First-principles data

| formula | space group | case | functional | result | expt. |
|---|---|---|---|---|---|
| YBa2SbO6 | R-3 | - | GAM | static k value 26 | YBa2SbO6 (cubic, Fm-3m): static permittivity 25 |
| InNb4C2S | P-6m2 | - | SevenNet-l3i5 (machine-learned potential) | elastic constant C44 57.36 GPa; Poisson's ratio (Voigt–Reuss–Hill average) 0.323; speed of sound (longitudinal, polycrystalline) 5.616 km/s; transverse sound velocity vt of the polycrystalline aggregate 2.871 km/s; elastic Debye temperature θD 388.4 K | - |
| InAsS3 | Cmc21 | - | optB88-vdW | electron effective mass m* 0.29 m_0 | - |
| Rh3Mg3Ge | R-3m | - | mBEEF | atomic volume 16 Å3/atom | - |
| SnAlAgS4 | I-4 | - | LDA | directional harmonic mean hole mass ⟨1/mh*⟩⁻¹ 0.444 m_0; GH 20.14 GPa; E_Hill 51.82 GPa; elastic constant C11 56.45 GPa; elastic constant C12 25.04 GPa | - |
| NiInF6 | R-3 | ε = +3% along [0001], all other strain components zero | PBEsol | net spin moment 0.1 μB/atom | - |
| Ti2WAl3 | R-3m | - | r2SCAN | 300 K lattice-scattering resistivity in the basal plane 60.06 μΩ-cm; phonon-limited resistivity along the c axis at 300 K 23.05 μΩ-cm; λ 0.477; mean free path le of conduction electrons at 300 K 3.763 nm | - |
| Pd2SrAs2 | I4/mmm | - | PBEsol | atomic volume 19 Å3/atom | - |
| ordered Sc0.4In0.4Al0.2N | R-3m | at a pressure of 1.5 GPa | SOGGA | atomic volume 11 Å3/atom | - |
| Mg6GeO8 | Fm-3m | at 3 GPa | PBEsol | wavenumber of the lowest-lying optical phonon at the Brillouin zone centre (negative if imaginary) 213.7 cm^-1; Tr(κL)/3 at 300 K 16.90 W/mK; directionally averaged lattice thermal conductivity at 300 K without isotope scattering 17.46 W/mK | - |
| GaSr3O | Pm-3m | - | TPSS | formation enthalpy -1.3 eV atom⁻¹ | - |
| Pd7Sb | Fm-3m | - | HSE06 | atomic volume 15 Å3/atom | - |